DFT results

Task: estimate the r²SCAN result for an O atom (neighbours Ga at 1.83 Å (which has 4 O), Zn at 1.88 Å (4 O), Zn at 1.92 Å (3 O); 2.6 Å from the defect) at interstitial H (charge 0; as H on metal; nearest metals Zn at 1.7 Å, Zn at 1.8 Å, Ga at 3.1 Å, Zn at 3.4 Å and Ga at 3.6 Å) in low-density a-InGaZnO4 (ρ = 5.53 g/cm³) (remark: a learned potential made the glass; the structure isn't a minimum in HSE06; this form is never the stable one in HSE06).
Answer: ¹⁷O isotropic hyperfine coupling constant -24.4 MHz, oxygen-17 principal hyperfine parameter A of smallest magnitude -9.3 MHz, principal ¹⁷O hyperfine coupling constant of intermediate magnitude -9.4 MHz and ¹⁷O hyperfine principal value (largest in magnitude) -54.4 MHz